Within DFT-r2SCAN, interstitial H next to interstitial N in monoclinic HfO2 (space group P21/c) (charge 0, C1 symmetry, local vibrational mode: the highest of 4, mainly a stretch of N-H) is found to have a ν_harm of 3398 cm⁻¹, an ω_harm (defect H → D) of 2482 cm⁻¹ and a ν̃_harm (¹⁴N → ¹⁵N at the defect's N) of 3391 cm⁻¹. A gain peak (mostly the antisymmetric C-H stretch of CH3 bonded to Si) in the infrared difference spectrum (after less before, reacting groups only, field normal to the surface, 20 cm-1 line width) of the step Si-H* + SiMe3(NMe2) → Si-SiMe3* + HNMe2 on 4H-SiC(0001), with one H on each top Si atom (1.0 nm² cell) was studied in r2SCAN+rVV10 (remark: the product may have lower forms), where its ν̃_harm equals 3097 cm⁻¹. The band of the scissor of PH2 bonded to Si (one mode per cell) at the reacting site after the step PH3(g) → PH2* + H* (at two bonded surface atoms (bare Si and bare Si)) on H-terminated Si(110) (apart from the reaction site) (1.3 nm² cell) was studied in DFT-PBEsol (remark: the product may have lower forms), where its ν̃_harm equals 1017 cm⁻¹. Within DFT-r2SCAN, a pair made of Ga-site Be and H in an interstitial position in hexagonal gallium nitride (charge 0, C3v symmetry, local vibrational mode: the 2nd highest of 5, shared by the defect's H and Be, 2-fold degenerate) is found to have a ν_harm of 825 cm⁻¹, a harmonic frequency from the reduced set of displacements used to compare functionals of 827 cm⁻¹ and an ω_harm (defect H → D) of 791 cm⁻¹. The band of the O-H stretch of OH bonded to Si (2 modes per cell) at the reacting site before the step O-H* + SiPh(OMe)3 → O-SiPh(OMe)2* + MeOH on amorphous SiO2 with 4.1 OH per nm² (1.5 nm² cell) was studied in rev-vdW-DF2 (remark: such values missed their lab check in r2SCAN+rVV10; one small patch, and a learned potential made the glass), where its intensity-weighted mean harmonic frequency equals 3716 cm⁻¹. gaseous WHF2⁻ (triplet, anion of: difluorohydridotungsten) was studied in ωB97X-D3(BJ) (remark: a ground state's spin is unsure), where its harmonic normal-mode frequency no. 1 of 6 counted from the lowest equals 76 cm⁻¹, its harmonic normal-mode frequency no. 2 of 6 counted from the lowest equals 133 cm⁻¹, its harmonic normal-mode frequency no. 3 of 6 counted from the lowest equals 550 cm⁻¹, its harmonic normal-mode frequency no. 4 of 6 counted from the lowest equals 567 cm⁻¹, its harmonic normal-mode frequency no. 5 of 6 counted from the lowest equals 649 cm⁻¹ and its harmonic normal-mode frequency no. 6 of 6 counted from the lowest equals 1856 cm⁻¹. Within RPBE at r2SCAN's lattice, a pair made of O-site F and H in an interstitial position in monoclinic gallium oxide (charge 0, at a 3-fold site of O, C1 symmetry, local vibrational mode: the 3rd highest of 3, a bend or wag of H across its bonds to Ga and Ga) is found to have a ν_harm of 988 cm⁻¹. gaseous PHF2⁻ (doublet, anion of: difluorophosphine) was studied in ωB97X-D3(BJ) (remark: the ion is at best metastable), where its harmonic normal-mode frequency no. 1 of 6 counted from the lowest equals 116 cm⁻¹, its harmonic normal-mode frequency no. 2 of 6 counted from the lowest equals 331 cm⁻¹, its harmonic normal-mode frequency no. 3 of 6 counted from the lowest equals 421 cm⁻¹, its harmonic normal-mode frequency no. 4 of 6 counted from the lowest equals 449 cm⁻¹, its harmonic normal-mode frequency no. 5 of 6 counted from the lowest equals 1172 cm⁻¹ and its harmonic normal-mode frequency no. 6 of 6 counted from the lowest equals 2365 cm⁻¹. Within PBEsol at r2SCAN's lattice, a pair made of Al-site C and O-site N in sapphire (alumina) (charge 0, C1 symmetry, local vibrational mode: the 2nd highest of 3) (remark: its lab check passed, but had no case like this) is found to have a ν_harm of 1137 cm⁻¹. The band of the N-H stretch of hydrogen-bonded NH bonded to three Al (one mode per cell) at the reacting site after the step N-H* + Hf(NEtMe)4 → N-Hf(NEtMe)3* + HNEtMe on (NH₂ + H)/AlN(101̄0) at full coverage (one NH₂ atop each surface Al, one H atop each surface N) (0.9 nm² cell) was studied in rev-vdW-DF2 (remark: the product may have lower forms), where its ν̃_harm equals 3063 cm⁻¹. gaseous BiOF⁺ (doublet, cation of: fluorooxobismuth) was studied in ωB97X-D3(BJ), where its harmonic normal-mode frequency no. 1 of 3 counted from the lowest equals 176 cm⁻¹, its harmonic normal-mode frequency no. 2 of 3 counted from the lowest equals 649 cm⁻¹ and its harmonic normal-mode frequency no. 3 of 3 counted from the lowest equals 672 cm⁻¹. Within DFT-PBEsol, the band of the Hf-Si stretch of Si bonded to three Ge and Hf (mixed with the motion of the slab's own bonds; Hf-Cl stretch of Cl bonded to Hf; one mode per cell) at the reacting site after the step Si-H* + HfCl4 → Si-HfCl3* + HCl on H-terminated Si₀.₅Ge₀.₅(100)-(2×1) (one H per dimer atom) (1.2 nm² cell) (remark: one random arrangement of the alloy; the product may have lower forms; less sure, as it couples to atoms that were held) is found to have a ν̃_harm of 378 cm⁻¹.